Simulation summary

Calculations on Na3I2Br (Immm) with r2SCAN+rVV10 yield a mean Bader charge (Na) of 0.87 e, a mean Bader charge (I) of -0.86 e and a mean Bader charge (Br) of -0.89 e.
Calculations on LiBaGdS3 (No. 12) with r2SCAN shifted to the HSE06 gap yield a refractive index at 589 nm (at 7° from c) of 2.32, a refractive index at 589 nm (nearly perpendicular to the bc plane) of 2.40 and a refractive index at 589 nm (along b) of 2.41.